crystal & case & functional & remark & result \\
\hline
Si(100)-(2×1):F with one F per dimer atom & etch step (*Si)2(*SiF)Si• + Br2(g) → (*Si)2(*SiF)SiBr + Br(g) (the dangling bond taking Br from Br2), 1.18 nm² surface cell & rev-vdW-DF2//r2SCAN+rVV10 & r2SCAN+rVV10 missed its lab check on barriers; no saddle was found; other bonds change too; semilocal DFT tends to lower or remove radicals' barriers & overall reaction barrier, taken as the greatest climb from any state to a later one on the energy profile including desorption 1.70 eV \\
SiO$_{2}$(101) surface (α-cristobalite) bearing 4.9 OH/nm² as single silanols & reaction O-SiH2(NEt2)* + H → O-SiH(NEt2)* + H2 (hydrogen abstraction by a radical; following O-H* + SiH2(NEt2)2 → O-SiH2(NEt2)* + HNEt2; the grafted Si is bonded to one O of the surface), 1.63 nm² surface cell & ωB97M-V//r2SCAN+rVV10 & not checked against measurements; no saddle was found & energetic span of the reaction path, desorption included (largest rise from any state to a later one) 0.06 eV \\
monoclinic HfO$_{2}$(001) after amination, with 3.8 bridging NH$_{2}$ and 3.8 bridging OH per nm² & etch step *Hf + *OH + HF(g) + HF(g) → *Hf-F + HF(g) + H2O(g) (HF turning OH into H2O, with a second HF as the proton's relay), 1.06 nm² surface cell & ωB97M-V//r2SCAN+rVV10 & not checked against measurements; no saddle was found; other bonds change too; the surface is metastable, as it has a lower form & effective barrier including desorption, defined as the largest rise from any state to a later state 1.87 eV \\
nitrogen diffusion from below toward the Rh(111) surface & 10.6 nitrogen adatoms per square nanometer (6 per cell), all left on the surface but the most weakly bound, which reaches its best buried site no deeper than 2.15 Å from its best site 2.15 to 4.3 Å down & BEEF-vdW on rescaled rev-vdW-DF2 geometries & not checked against measurements & energy barrier for the entire pathway, neglecting zero-point vibrational energy 0.96 eV \\
Ir(111) + 1.0 F nm⁻² (terrace) & etch step *IrF2 + *F → IrF3(g) (the Ir is an adatom, and takes F from the terrace), 1.02 nm² surface cell & rev-vdW-DF2//r2SCAN+rVV10 & not checked against measurements; a higher saddle may lie on the way; a structure isn't fully relaxed; the open-shell product is less sure; the saddle may be that of another motion & effective barrier including desorption, defined as the largest rise from any state to a later state 4.01 eV \\
inward hopping of H at the Mo (110) facet & 8 H adatoms per cell (14.3 per nm²), the least tightly bound one going from its lowest-energy adsorbed state to its lowest-energy absorbed state up to 2.15 Å deep, the rest staying on the surface & r2SCAN+rVV10 on rescaled rev-vdW-DF2 geometries & not checked against measurements; the saddle leads to a state with another adatom moved & energy barrier for the entire pathway, neglecting zero-point vibrational energy 1.25 eV \\